* Zn2VO4 (110) surface (#91): r²SCAN surface energy γ 0.99 J/m2
* NiRhAs (P4/nmm), (111) surface: RPA, on RPBE's structures RPA adsorption energy of OH -0.13 eV, adsorption energy ΔE_ads of O at the random-phase approximation (RPA) level 0.59 eV, adsorption energy difference (O minus OH) in the random phase approximation 0.72 eV
* Fe5Si (Immm), elements: metals: r²SCAN formation energy of the most stable exchange antisite pair -0.08 eV
* Zn5Te4S (#44): r2SCAN+rVV10 average volume per atom 26.3 Å^3/atom
* Mg8Sn8Sb15S (#5): HSEsol crystal density 4.70 g/cm³, E_compound − E_competing phases 87 meV per atom
* Sr2Hf7O16 (#148): r²SCAN net magnetization 0.00 μB per atom
* In2AlSb3 (#119): r2SCAN+rVV10 crystal density 5.26 g/cm³, E_compound − E_competing phases 8 meV per atom, cohesive energy per atom 3.11 eV atom⁻¹
* Rb2Sn2Te3 (P21/c): an optimally tuned hybrid with spin-orbit coupling calculated Eg 1.82 eV
* PbTi2O6 (311) surface (#60), on: cation: r²SCAN E_ads (H2O, metal/metalloid ion site) -1.49 eV, E_ads (NH3, metal/metalloid ion site) -1.53 eV, ΔΔE_ads(H2O − NH3) at a metal/metalloid ion site 0.03 eV
* PbBiO(AsO4) (C2/m): HSE calculated direct band gap 3.79 eV
* FeTa2S6 (#8): r2SCAN+rVV10 net magnetization 0.00 μB per atom
* Mg2GaPN4 (#31): derived from HSE06, and from the study of self-trapping (r2SCAN, with the carrier's self-interaction removed), with any spin-orbit correction calculated band gap (including any spin-orbit correction) minus the self-trapped hole level depth 3.30 eV
* Ta2CuGa3 (P63/mmc), (20-21) surface: GGA-PBEsol surface energy γ 1.86 J/m2
* La2ScGaO6 (#14): r²SCAN crystal density 6.46 g/cm³, E_compound − E_competing phases 9 meV per atom, cohesive energy per atom 6.57 eV atom⁻¹
* Cu2PS4 (100) surface (#121): r²SCAN surface energy γ 0.32 J/m2
* YCr(BO3)2 (R-3): r²SCAN bulk modulus 177 GPa
* Mn3Pd5 (#65): r²SCAN maximum magnetic moment on an individual atom 4.16 Bohr magnetons, magnetization 0.42 T, abs(P(EF)) 4 %, energy by which FM order is favored over the best competing order -82 meV per magnetic atom [measured: ordered moment 3.4 μB (orthorhombic, powder, for Mn, other of two inequivalent Mn sites, neutron diffraction)]
* CdGe2O5 (P-1): HSE net magnetization 0.00 μB per atom
* Si2BP (#29): HSE calculated direct band gap 0.42 eV
* HfTi4Se10 (#164): r2SCAN+rVV10 calculated Eg 0.00 eV
* Y24Cu7CoO48 (#2): r2SCAN+U G 68 GPa, Young's modulus of elasticity 178 GPa
* InOsO4 (#14): r²SCAN maximum magnetic moment on an individual atom 1.20 Bohr magnetons, magnetization 0.00 T, energy by which FM order is favored over the best competing order -182 meV per magnetic atom
* BaSnF4 (#129), scheme: MBD-FI, parts: layers: HSE06 without dispersion (on r2SCAN+rVV10's structures) exfoliation energy E_exf at the HSE06 level with no vdW term -1.0 meV/Å^2
* Ba3MnNb2O9 (01-12) surface (#164): r²SCAN (remark: on (01−12), C next to Ba and Mn, H to O) ΔE‡_diss(CH4*, r²SCAN) 1.56 eV, r2SCAN E_act for surface dissociation of CH4 (gas-phase initial state) 1.401 eV, CH4 dissociation TS energy (r2SCAN) 1.40 eV